* LiPb<sub>4</sub>MnTa<sub>5</sub>S<sub>11</sub> (R3m, No. 160): r2SCAN D<sub>calc</sub> 7.87 g/cm^3, formation energy with respect to competing phases 23 meV/atom, atomization energy per atom 5.09 eV per atom, DOS(E<sub>F</sub>) 0.23 per eV per atom
* CuTiS<sub>2</sub> (C2/m, No. 12): r²SCAN+rVV10 D<sub>calc</sub> 4.50 g/cm^3, formation energy with respect to competing phases 76 meV/atom, atomization energy per atom 4.93 eV per atom, DOS(E<sub>F</sub>) 0.48 per eV per atom
* Nb4Mo2AlBi (Pmmm), (100) surface: r2SCAN surface energy σ 2.03 J m-2
* (321) LuMn<sub>2</sub>Al<sub>4</sub> surface (I4/mmm, No. 139): r2SCAN surface energy σ 1.55 J m-2
* BaWCu2 (P-3m1): r2SCAN E<sub>f</sub> 0.04 eV per atom
* La<sub>2</sub>Mg<sub>3</sub>Ge<sub>3</sub> (Pbam, No. 55): r2SCAN magnetic moment per atom 0.00 μB per atom
* tetrataenite (FeNi): r²SCAN with spin-orbit coupling in second variation orbital moment m<sub>L</sub> of the most magnetic atom calculated with r²SCAN 0.041 Bohr magnetons
* PmUSn3 (Pmmn): r2SCAN atomic volume 27.9 Å3/atom
* YNi<sub>4</sub>PSe<sub>4</sub> (R-3m, No. 166): r²SCAN+rVV10 calculated E<sub>gap</sub> 0.00 eV
* Mn<sub>2</sub>AlGe<sub>2</sub> (Cmmm, No. 65): r2SCAN highest magnetic moment on any atom 3.95 Bohr magnetons, J<sub>s</sub> 0.00 T, absolute spin polarisation at the Fermi level 0.00 %, energy of the lowest non-ferromagnetic order relative to the ferromagnetic state -72 meV per magnetic atom
* MgGa<sub>2</sub>O<sub>2</sub> (I4<sub>1</sub>/amd, No. 141): r2SCAN calculated E<sub>gap</sub> 0.00 eV
* Ba<sub>2</sub>Ru<sub>2</sub>ZnSb<sub>4</sub> (I4/mmm, No. 139): r2SCAN D<sub>calc</sub> 5.93 g/cm^3, formation energy with respect to competing phases 288 meV/atom, atomization energy per atom 3.56 eV per atom, DOS(E<sub>F</sub>) 0.59 per eV per atom
* Si<sub>3</sub>S<sub>4</sub> (P2<sub>1</sub>2<sub>1</sub>2<sub>1</sub>, No. 19): r²SCAN+rVV10 D<sub>calc</sub> 2.06 g/cm^3, formation energy with respect to competing phases 33 meV/atom, atomization energy per atom 4.43 eV per atom
* Y<sub>2</sub>TiSe<sub>5</sub> (Pnma, No. 62), non-spin-polarized: r²SCAN+rVV10 D<sub>calc</sub> 5.84 g/cm^3, atomization energy per atom 5.20 eV per atom
* Hf<sub>3</sub>P<sub>4</sub> (Pnma, No. 62): r²SCAN+rVV10 E<sub>f</sub> -1.06 eV per atom
* Sc<sub>2</sub>CHF (P3m1, No. 156): r²SCAN+D4 bulk elastic modulus 127 GPa
* Mg<sub>3</sub>NiSb (P-3m1, No. 164): r²SCAN+rVV10 magnetic moment per atom 0.00 μB per atom
* LuAg<sub>3</sub>Br<sub>6</sub> (P2/m, No. 10): r²SCAN+rVV10 E<sub>f</sub> -1.08 eV per atom
* CaB<sub>2</sub>H<sub>8</sub> (C222, No. 21): r2SCAN E<sub>f</sub> -0.16 eV per atom
* Al<sub>2</sub>Te<sub>2</sub>S (P2<sub>1</sub>/c, No. 14): r²SCAN+rVV10 E<sub>f</sub> -0.73 eV per atom
* W3O5 (P21): r2SCAN E<sub>f</sub> -1.83 eV per atom
* La<sub>21</sub>Fe<sub>8</sub>C<sub>12</sub>Sb<sub>7</sub> (Fm-3m, No. 225): r2SCAN highest magnetic moment on any atom 1.95 Bohr magnetons, J<sub>s</sub> 0.00 T, absolute spin polarisation at the Fermi level 0.00 %, energy of the lowest non-ferromagnetic order relative to the ferromagnetic state -59 meV per magnetic atom
* (101) ZrReSi surface (Pnma, No. 62): r2SCAN E<sub>vac</sub> − E<sub>F</sub> 3.64 eV
* TiTa<sub>3</sub>C (P2<sub>1</sub>/m, No. 11): r2SCAN E<sub>f</sub> -0.40 eV per atom